{"compound": "F interstitial in amorphous In-Ga-Zn-O (In:Ga:Zn = 5:1:6)", "system": "fluoride site at q = -1, bond lengths F–Zn 2.07 and 2.11 Å, F–In 2.20 Å, E_F at the CBM, relative to ½F2", "method": "HSE06 (relaxed in HSE06)", "remark": "a learned potential made the glass; not checked against measurements; one site in one model", "energy of formation for charge state -1 [eV]": -3.18}
{"compound": "Rh (metallic rhodium)", "space_group": "Fm-3m", "system": "substitutional In atom", "method": "r2SCAN + defect scattering theory", "dρ_0/dc (c → 0) [μΩ cm per at.%]": 3.16}
{"compound": "gaseous Co(allyl)(CO)2", "system": "name: (allyl)dicarbonylcobalt", "method": "ωB97X-D3(BJ)", "length of the shortest bond between central Co and ligand C [Å]": 1.759, "largest Co–C separation between centre and ligand [Å]": 2.032, "angle between two Co–C bonds [deg]": 100, "C-Co-allyl angle [degrees]": 130}
{"compound": "In-Ga-Zn oxide (amorphous, 2:1:1 metal atomic ratio)", "system": "In atom (bonded to 6 O; to 5 O without the defect; 3.20 Å from the defect) at interstitial H (charge +1; as a hydroxyl; nearest metals Zn at 2.5 Å, In at 2.6 Å, In at 2.7 Å, In at 2.9 Å and In at 3.2 Å)", "method": "HSE06 on r2SCAN geometries", "remark": "such values missed their lab check, which had only other elements; a learned potential made the glass", "¹¹⁵In C_Q [MHz]": -325}
{"compound": "gas-phase reaction AlH(CH3)I → Al(CH3)I + H", "method": "a collision-limit estimate on r2SCAN-D4//PBE0-D3(BJ) with Lindemann falloff", "remark": "not checked against measurements", "lg(k_upper / s⁻¹) at 300 °C, 100 Pa of N2": -13.8}
{"compound": "amorphous Al2O3 with 7.2 OH per nm²", "system": "reaction C10H23OSi* + H* → C10H24OSi at a full inhibitor layer of (dimethylamino)dimethyl(octyl)silane (bound by SiMe2(nOct)(NMe2) + H* → SiC10H23* + C2H7N; 2.7 per nm²), 1.11 nm² cell", "method": "r2SCAN+rVV10", "remark": "crowded by its periodic images; one patch of a glass that a learned potential made; the slab has a lower form", "d_TS(H–O) of the bond formed in the reaction [Å]": 1.19, "O–H separation at the saddle point for the bond that breaks [Å]": 1.24, "O–Al separation at the saddle point for the bond that breaks [Å]": 1.95, "lower limit of the transition-state imaginary frequency [cm⁻¹]": 829, "ΔE_ZPE‡ [eV]": -0.12}
{"compound": "B20 CoSi(001) / about 10 Å of melt-quenched TaN / B20 CoSi(001) junction", "system": "lowest total energy among 3 small samples, stack order bottom → top, close-packed rows aligned parallel", "method": "r2SCAN", "remark": "this method missed its lab check; a learned potential made the glass", "unrelaxed work of separation at the weakest rigid cut [J/m2]": 4.08, "W_sep (relaxed) at the weakest rigid cut [J/m2]": 3.52, "rigid work of separation (between the lower CoSi and the TaN) [J/m²]": 4.20, "rigid work of separation (between the TaN and the upper CoSi) [J/m²]": 4.51}
{"compound": "gas-phase dissociation GeMe(CF3)⁺ → Ge(CF3)⁺ (rearranged) + CH3", "method": "ωB97M-V//ωB97X-D3(BJ)", "remark": "not checked against measurements", "ΔE of dissociation at 0 K [eV]": 1.15}
{"compound": "interstitial hydrogen just below the molybdenum (110) surface", "system": "H coverage 14.3 atoms/nm² (8 per cell), most weakly bound atom at its most stable subsurface site within 2.15 Å of the surface, the rest staying adsorbed", "method": "rev-vdW-DF2", "lowest of the three vibrational frequencies of H (host atoms fixed) [cm⁻¹]": 1123, "second lowest of the three H normal-mode frequencies in a rigid host [cm⁻¹]": 1411, "highest of the three H normal-mode frequencies in a rigid host [cm⁻¹]": 1495}
{"compound": "V_O in amorphous Ga-Zn-O (Ga:Zn = 2:1 at. ratio)", "system": "sample #6 (168 atoms), Fermi level at the CBM, relative to ½O2", "method": "HISS", "remark": "a learned potential made the glass; not checked against measurements; the highest saddle's energy is only estimated", "ΔE_f(min) + ΔE_m(long-range) for charge state +2 [eV]": 6.34}
{"compound": "Mg at the coincidence boundary between Cu (111) and Ru (0001)", "system": "substituting on the most open Cu site, one solute atom per 0.72 nm², matched at 13:12 surface cells, rotated by 16.1°, Ru strained by -2.7% and -2.7%", "method": "r2SCAN", "remark": "not checked against measurements; an idealized interface, with no sites tried inside the Ru", "energy of the segregated solute minus that of the solute on a substitutional site in bulk Cu [eV]": -0.18}
{"compound": "chlorinated monoclinic HfO2(-111), with 9.2 Cl per nm²", "system": "reaction Hf* + 4 Cl* + C2H6(g) → Hf vacancy + HfCl3(C2H5)(g) + HCl(g) at a top Hf atom (originally bonded to 4 O and 3 Cl), 1.31 nm² cell", "method": "ωB97M-V//r2SCAN+rVV10", "remark": "r2SCAN+rVV10 missed its lab check on which materials etch; includes the strain of a crowded layer; may include a rearrangement of the surface", "ΔE_rxn per atom removed (overall reaction) [eV]": 3.86}
{"compound": "an O vacancy near the interface of HfO2/SiO2 on Si(001)", "system": "0.3 Å into the Si from interface 1, the upper (001) face of Si against SiO2, total charge 0, reaction: among the atoms of Si-Si + HCl, a step that breaks Si-Si, Hf-Cl and O-H and forms Si-H, Si-Cl and Si-H", "method": "HISS", "remark": "one path at one site in one model; an end point may not be fully relaxed; the path dips below its end; not checked against measurements", "E_FS − E(site⁰) − E(HCl, gas) [eV]": 0.21}
{"compound": "TaCp(CO)2 adsorbed on Al-terminated Al3Ta(110)", "method": "RPBE//rev-vdW-DF2", "remark": "the same calculation in rev-vdW-DF2 missed its lab check; some starts fell apart, so it may be short-lived", "formation energy ΔE_f with respect to solid tantalum and gaseous CH4, H2O and H2 [eV]": 9.28}
{"compound": "rutile GeO2", "space_group": "P42/mnm", "system": "vacancy of Ge next to a vacancy of O, charge -2, atom: O with 2 Ge at 1.74 to 1.76 Å, 2.0 Å from the defect", "method": "r2SCAN", "ground-state Bader charge of O [e]": -1.26, "defect-induced change in the Bader charge on oxygen [e]": 0.03}
{"compound": "beta-gallia", "space_group": "C2/m", "system": "Mg atom occupying a Ga lattice site, charge +1, spin 1, on the Ga site with 6 O at a mean 2.00 Å, about C1 symmetry, nucleus: Ga with 4 O at 1.81 to 1.90 Å, 3.34 Å from the atom with the most spin", "method": "r2SCAN on HSE06 geometries", "Voronoi atomic spin population ρ [electrons]": -0.006}